DFT results

Task: estimate the r2SCAN meta-GGA result for V2RhC (space group R-3m).
Answer: spectral width of the indefinite-permittivity range 0.00 eV and ⟨ε<sub>2</sub>^inter⟩ (800–2500 nm) 50

Task: estimate the r2SCAN meta-GGA result for CrNi<sub>2</sub>Si<sub>3</sub> (space group Pmc2<sub>1</sub>).
Answer: interband part of Im ε(ω) at a photon energy of 3 eV 16 and interband part of Im ε(ω) at a photon energy of 5 eV 14